formula	system	method	remark	result
fluorosilicate glass (SiOF) with 7% F (modelled as Si36F8O68)	one H2 molecule, at one cell's lowest site, centred 2.97 Å from the nearest atom of the undisturbed glass, closest contact H to F 2.71 Å, at rest	r²SCAN+rVV10	the glass is a bond-switching model	total Bader charge of the molecule 0.01 e; separation of the bonded atoms in the molecule 0.746 angstrom; largest atomic displacement u_max (glass atoms only) 0.06 angstrom; host strain energy 0.00 eV
a-Ga-Zn-O (cation ratio Ga:Zn = 1:1)	O atom (bonded to 3 Ga; 2.85 Å from the defect) at an O vacancy (charge 0; the missing O was bonded to 1 Ga and 2 Zn; nearest metals Ga at 1.4 Å, Zn at 1.6 Å, Zn at 2.2 Å, Ga at 3.1 Å and Ga at 3.5 Å)	HSE06 on r²SCAN geometries	such values missed their lab check; a learned potential made the glass	¹⁷O C_Q -2.87 MHz